Simulation summary

[r²SCAN+rVV10] Fm3̄m LiBr(100) grown on C2/m Ga₂O₃(100): work of separation = 0.312 J/m², shortest distance across = 2.06 Å, interface dipole = 0.0611 eV
[r²SCAN+rVV10] P63/mmc Hf(0001) on Fm-3m TaC(100): work of separation = 3.68 J/m², shortest distance across = 2.25 Å, contact potential = 0.999 eV
[r²SCAN+rVV10] P6₃/mmc Li₃As(0001) grown on F4̄3m AlSb(111)B: work of separation = 1.19 J/m², shortest distance across = 2.49 Å, interface dipole = -1.83 eV
[r²SCAN+rVV10] Fm3̄m HfN(100) grown on Pnnm RuAs₂(101) (remark: this method failed a lab check: work of separation): work of separation = 2.87 J/m²
[r²SCAN+rVV10] I41/a CaWO4(112) on C2/c Ta2O5(111): work of separation = 1.36 J/m², shortest distance across = 2.12 Å, interface dipole = -0.775 eV
[r²SCAN+rVV10] P6₃/m Sr₃GaN₃(0001) grown on Fm3̄m CdF₂(111): work of separation = 1.55 J/m², shortest distance across = 2.22 Å, interface dipole = -2.19 eV
[r²SCAN+rVV10] Immm Rb₂PtS₂(011) grown on Fd3̄m Ge(111): work of separation = 0.410 J/m², shortest distance across = 3.43 Å, interface dipole = -2.47 eV
[r²SCAN+rVV10] R-3m Ca2PI(10-14) on Fm-3m MgO(100): work of separation = 0.525 J/m², shortest distance across = 2.46 Å, interface dipole = 0.869 eV
[r²SCAN+rVV10] P6₃/mmc Hf(101̄1) grown on I4mm Pb₂ZrTiO₆(100) [perovskite (110)] (remark: this method failed a lab check: work of separation): work of separation = 3.59 J/m²
[r²SCAN+rVV10] Fm3̄m Xe(110) grown on I4₁/amd HfSiO₄(100): work of separation = 0.227 J/m², shortest distance across = 3.43 Å, interface dipole = -0.748 eV
[r²SCAN+rVV10] interface between Pd(001) and Ta₂O₅(111) (remark: this method failed a lab check: a work of adhesion's change between two substrates): work of separation = 1.14 J/m², work of adhesion (at most twice the metal's surface energy) = 1.14 J/m², contact angle = 117 degrees
[r²SCAN+rVV10] interface between In(101) and polar orthorhombic hafnia-structured ZrO₂(210) (remark: this method failed a lab check: a work of adhesion's change between two substrates): work of separation = 0.710 J/m², work of adhesion (at most twice the metal's surface energy) = 0.711 J/m², contact angle = 67.9 degrees
[r²SCAN+rVV10] Pnma ThSe2(001) on C2/c Nb2O5(111): work of separation = 1.08 J/m², shortest distance across = 2.28 Å, interface dipole = 0.153 eV
[r²SCAN+rVV10] R-3m KErS2(10-14) on F-43m ZnSe(110): work of separation = 0.552 J/m², shortest distance across = 2.39 Å, interface dipole = -1.18 eV
[r²SCAN+rVV10] 2L-VTe₂ (remark: this method failed a lab check: work of separation): work of separation = 0.359 J/m²
[r²SCAN+rVV10] Fm3̄m Ir₂P(100) grown on Fm3̄m TiN(100): work of separation = 3.10 J/m², shortest distance across = 2.21 Å, contact potential = 2.44 eV
[r²SCAN+rVV10] Pnma LaScO₃(100) grown on F4̄3m CdTe(110): work of separation = 0.464 J/m², shortest distance across = 2.21 Å, interface dipole = -0.920 eV
[r²SCAN+rVV10] I4/mcm Cr5B3(112) on Fdd2 Sr3As4(010) (remark: this method failed a lab check: work of separation): work of separation = 2.81 J/m²
[r²SCAN+rVV10] P4/mmm TiAl(110) grown on Pm3̄m Ca₃PN(110) (remark: this method failed a lab check: work of separation): work of separation = 0.873 J/m²
[r²SCAN+rVV10] I4/m Ba2CaWO6(001) on Cmc21 Sr2Nb2O7(010): work of separation = 0.927 J/m², shortest distance across = 2.28 Å, interface dipole = -0.0331 eV
[r²SCAN+rVV10] Pa-3 MgTe2(100) on P-421m BaS3(100), fit 2: work of separation = 0.441 J/m², shortest distance across = 2.63 Å, interface dipole = 0.482 eV
[r²SCAN+rVV10] I4/m Nb₅Te₄(110) grown on Im3̄m Nb(100): work of separation = 2.06 J/m², shortest distance across = 2.68 Å, contact potential = 0.405 eV
[r²SCAN+rVV10] Pm3̄m TlBr(110) grown on I4̄2d CuGaSe₂(110): work of separation = 0.447 J/m², shortest distance across = 2.54 Å, interface dipole = -0.847 eV
[r²SCAN+rVV10] P21/c Ba2Bi2O5(100) on Pnma GeSe(100): work of separation = 0.584 J/m², shortest distance across = 1.84 Å, interface dipole = -1.70 eV